Computed values

[PW91] rhombohedral InAlO3 in R3c, no. 161: direction-averaged hole mass mh (harmonic mean) = 2.717 m0
[PBEsol] tetragonal ordered Sn0.5Si0.5O2 in I41md, no. 109: direction-averaged hole mass mh (harmonic mean) = 1.350 m0, VRH shear modulus G = 87.28 GPa, E_Hill = 230.7 GPa, elastic stiffness constant C11 = 409.6 GPa, elastic stiffness constant C12 = 10.01 GPa
[PBE] CsCuTiN2 in P-4m2: direction-averaged hole mass mh (harmonic mean) = 0.845 m0
[PBE] cubic lanthanum aluminum oxide in Pm-3m, no. 221, +1% biaxial strain in the (111) plane (remark: doubtful): direction-averaged hole mass mh (harmonic mean) = 0.863 m0